{"formula": "tungsten disulfide (WS2)", "case": "W PKA, polytype 2H, knock-on atom with 6 bonds to S, 150-atom box at 0 K, r2SCAN+rVV10 cell parameters, knock-on direction roughly 3° from [0001] and 48° away from heading toward a bonded neighbor, S atom 4.7 Å ahead lying 0.2 Å off the launch axis, initial kinetic energy 15.7 eV, one simulation", "xc": "r2SCAN molecular dynamics", "distance of the struck atom from its site (at 93.67 fs) [Å]": 2.04, "distance of the struck atom from its site (at 141.45 fs) [Å]": 2.52, "distance of the struck atom from its site (at 209.66 fs) [Å]": 2.59, "distance of the struck atom from its site (at 314.23 fs) [Å]": 2.08, "distance of the struck atom from its site (at 473.35 fs) [Å]": 2.32}
{"formula": "indium gallium arsenide (InGaAs2)", "case": "Ga PKA, single 7.57 eV PKA trajectory in CuAu-ordered zinc blende, 144-atom cell, T = 0 K, struck atom bonded to 4 As, kicked about 3° off [-1-1-1] and 68° from the nearest bond, line passing 2.2 Å from the In atom 3.5 Å ahead", "xc": "r2SCAN molecular dynamics", "distance of the struck atom from its site (at 5.19 fs) [Å]": 0.24, "distance of the struck atom from its site (at 7.67 fs) [Å]": 0.35, "distance of the struck atom from its site (at 12.74 fs) [Å]": 0.57, "distance of the struck atom from its site (at 17.97 fs) [Å]": 0.80, "distance of the struck atom from its site (at 26.13 fs) [Å]": 1.13, "distance of the struck atom from its site (at 40.87 fs) [Å]": 1.69}